DFT results

Formula  Space group  Case  Theory  Remark  Result
ZnGaInO4  P2/m  Au-for-Ga substitution, with its cations ordered, net spin 0 μB at charge 0 and 1 μB at charge -1  HISS + one-dimensional multiphonon theory with HSE06 coupling  other routes probably dominate; such values missed their lab check badly, and real capture can be far faster  direct multiphonon-emission cross section for valence-band hole capture at room temperature, q = -1 7.4e-23 cm²
hexagonal La2O3  P-3m1  Mn-for-La substitution, net spin 2 μB at charge +2 and 3 μB at charge +1  HISS + one-dimensional multiphonon theory with HSE06 coupling  one charge is never the lowest (negative U); the carrier changes its orbital on the way; the host also self-traps holes; from an extrapolated curve; such values missed their lab check badly, and real capture can be far faster  direct multiphonon-emission cross section for valence-band hole capture at room temperature, q = +1 3.8e-17 cm²
α-quartz SiO2  -  F-for-O substitution, net spin 1 μB at charge 0 and 0 μB at charge -1, in a metastable form at charge 0  HISS + one-dimensional multiphonon theory with HSE06 coupling  one charge is never the lowest (negative U); it has rearranged away from the named sites; one vibration describes it poorly; from an extrapolated curve; other routes probably dominate; such values missed their lab check badly, and real capture can be far faster  direct multiphonon-emission cross section for valence-band hole capture at room temperature, q = -1 1.4e-21 cm²
4H-SiC  P63mc  Ti on Si's site next to a vacancy of C, on the hexagonal site of C and the quasi-cubic site of Si, net spin 1 μB at charge +1 and 0 μB at charge 0  HISS + one-dimensional multiphonon theory with HSE06 coupling  the spin is unsure; a lower electronic state was found; from an extrapolated curve; other routes probably dominate; such values missed their lab check badly, and real capture can be far faster  electron trapping cross-section at room temperature, direct multiphonon mechanism, trap charge +1 before capture 7.2e-20 cm²
Si  -  vanadium at an interstitial site, net spin 4 μB at charge +1 and 5 μB at charge 0  HISS + one-dimensional multiphonon theory with HSE06 coupling  the spin is unsure; this level is far from its measurements; other routes probably dominate; such values missed their lab check badly, and real capture can be far faster  electron trapping cross-section at room temperature, direct multiphonon mechanism, trap charge +1 before capture 2.6e-15 cm²
corundum (Al2O3)  -  Ru at an interstitial site, net spin 2 μB at charge +4 and 1 μB at charge +3  HSE06 + one-dimensional multiphonon theory  the same atoms are lower as another defect; it has rearranged away from the named sites; an unsure charge correction; the repulsion is overstated; such values missed their lab check badly, and real capture can be far faster  direct multiphonon-emission cross section for valence-band hole capture at room temperature, q = +3 3e-22 cm²; direct multiphonon-emission cross section for valence-band hole capture at 150 K, q = +3 2.1e-24 cm²; direct multiphonon-emission cross section for valence-band hole capture at 450 K, q = +3 2.9e-21 cm²; hole capture coefficient Cp at room temperature by direct multiphonon capture, initial charge state +3 2.4e-15 cm³/s; local Arrhenius activation energy of the cross-section for capturing a hole at charge +3, near 300 K 0.16 eV
GaN  -  Mn-for-Ga substitution complexed with a vacancy on the Ga sublattice, net spin 2 μB at charge -1 and 3 μB at charge -2  HISS + one-dimensional multiphonon theory with HSE06 coupling  the spin is unsure; may be a broken-symmetry spin state; from an extrapolated curve; other routes probably dominate; depends on where the coupling is taken; such values missed their lab check badly, and real capture can be far faster  direct multiphonon-emission cross section for valence-band hole capture at room temperature, q = -2 5.1e-21 cm²
monoclinic ZrO2  -  Os-for-Zr substitution, net spin 1 μB at charge -3 and 0 μB at charge -4, in a metastable form at charge -3  DD-r2SCAN + one-dimensional multiphonon theory with HSE06 coupling  one charge is never the lowest (negative U); the repulsion is overstated; such values missed their lab check badly, and real capture can be far faster  electron trapping cross-section at room temperature, direct multiphonon mechanism, trap charge -3 before capture 1.2e-20 cm²
monoclinic HfO2  P21/c  interstitial B, net spin 1 μB at charge -2 and 0 μB at charge -3, in a metastable form at charge -2  DD-r2SCAN + one-dimensional multiphonon theory with HSE06 coupling  one charge is never the lowest (negative U); depends on where the coupling is taken; such values missed their lab check badly, and real capture can be far faster  electron trapping cross-section at room temperature, direct multiphonon mechanism, trap charge -2 before capture 5.3e-20 cm²
c-In2O3  -  Fe-for-In substitution, on the In site with 6 O neighbours at a mean 2.19 Å, net spin 4 μB at charge +1 and 5 μB at charge 0  HSE06 + one-dimensional multiphonon theory  other routes probably dominate; such values missed their lab check badly, and real capture can be far faster  electron trapping cross-section at room temperature, direct multiphonon mechanism, trap charge +1 before capture 1e-20 cm²; electron trapping cross-section at 150 K, direct multiphonon mechanism, trap charge +1 before capture 8.5e-21 cm²; electron trapping cross-section at 450 K, direct multiphonon mechanism, trap charge +1 before capture 1.3e-20 cm²; nonradiative electron capture coefficient at room temperature, direct multiphonon emission, for a center initially in charge state +1 2.6e-13 cm³/s; activation energy of the electron capture cross-section near 300 K, charge state +1 0.02 eV
beta-Si3N4  -  vanadium-for-Si substitution, net spin 0 μB at charge +1 and 1 μB at charge 0  DD-r2SCAN + one-dimensional multiphonon theory with HSE06 coupling  depends on where the coupling is taken; such values missed their lab check badly, and real capture can be far faster  direct multiphonon-emission cross section for valence-band hole capture at room temperature, q = 0 9.2e-20 cm²
diamond-cubic Ge  Fd-3m  vacancy of Ge next to interstitial H, net spin 1 μB at charge 0 and 0 μB at charge -1  HSE06 + one-dimensional multiphonon theory  the spin is unsure; from an extrapolated curve; near or past the s-wave limit, so it only shows fast capture; such values missed their lab check badly, and real capture can be far faster  direct multiphonon-emission cross section for valence-band hole capture at room temperature, q = -1 3.3e-13 cm²; direct multiphonon-emission cross section for valence-band hole capture at 150 K, q = -1 3e-13 cm²; direct multiphonon-emission cross section for valence-band hole capture at 450 K, q = -1 3e-13 cm²; hole capture coefficient Cp at room temperature by direct multiphonon capture, initial charge state -1 6.3e-06 cm³/s; local Arrhenius activation energy of the cross-section for capturing a hole at charge -1, near 300 K 0.00 eV
zinc-blende Si0.5Ge0.5  -  Zn at an interstitial site, an ordered alloy, net spin 0 μB at charge +2 and 1 μB at charge +1  DD-r2SCAN + one-dimensional multiphonon theory with HSE06 coupling  other routes probably dominate; such values missed their lab check badly, and real capture can be far faster  direct multiphonon-emission cross section for valence-band hole capture at room temperature, q = +1 4.6e-19 cm²
zinc-blende GaAs  F-43m  Re on Ga's site, net spin 1 μB at charge +1 and 0 μB at charge 0  HSE06 + one-dimensional multiphonon theory  other routes probably dominate; such values missed their lab check badly, and real capture can be far faster  direct multiphonon-emission cross section for valence-band hole capture at room temperature, q = 0 5.4e-19 cm²; direct multiphonon-emission cross section for valence-band hole capture at 150 K, q = 0 1.7e-19 cm²; direct multiphonon-emission cross section for valence-band hole capture at 450 K, q = 0 1.2e-18 cm²; hole capture coefficient Cp at room temperature by direct multiphonon capture, initial charge state 0 8.3e-12 cm³/s; local Arrhenius activation energy of the cross-section for capturing a hole at charge 0, near 300 K 0.05 eV
ordered Hf0.5Zr0.5O2  Pc  Mn-for-Hf substitution, net spin 4 μB at charge -1 and 5 μB at charge -2  r2SCAN + one-dimensional multiphonon theory with HSE06 coupling  the host also self-traps holes; from an extrapolated curve; other routes probably dominate; depends on where the coupling is taken; such values missed their lab check badly, and real capture can be far faster  direct multiphonon-emission cross section for valence-band hole capture at room temperature, q = -2 2e-17 cm²
Si2N2O  Cmc21  Zn on Si's site, net spin 3 μB at charge +1 and 2 μB at charge 0, in a metastable form at charge 0  HISS + one-dimensional multiphonon theory with HSE06 coupling  the spin is unsure; near or past the s-wave limit, so it only shows fast capture; such values missed their lab check badly, and real capture can be far faster  direct multiphonon-emission cross section for valence-band hole capture at room temperature, q = 0 3.2e-14 cm²
InP  -  H at an interstitial site, net spin 1 μB at charge 0 and 0 μB at charge -1, in a metastable form at charge 0  HISS + one-dimensional multiphonon theory with HSE06 coupling  one charge is never the lowest (negative U); from an extrapolated curve; other routes probably dominate; such values missed their lab check badly, and real capture can be far faster  direct multiphonon-emission cross section for valence-band hole capture at room temperature, q = -1 4.1e-15 cm²
AlN  -  H at an interstitial site, net spin 1 μB at charge 0 and 0 μB at charge -1  DD-r2SCAN + one-dimensional multiphonon theory with HSE06 coupling  one charge is never the lowest (negative U); such values missed their lab check badly, and real capture can be far faster  electron trapping cross-section at room temperature, direct multiphonon mechanism, trap charge 0 before capture 6e-21 cm²
wurtzite ZnO  P63mc  Pd on Zn's site, net spin 2 μB at charge 0 and 1 μB at charge -1  HISS + one-dimensional multiphonon theory with HSE06 coupling  other routes probably dominate; such values missed their lab check badly, and real capture can be far faster  direct multiphonon-emission cross section for valence-band hole capture at room temperature, q = -1 1.2e-24 cm²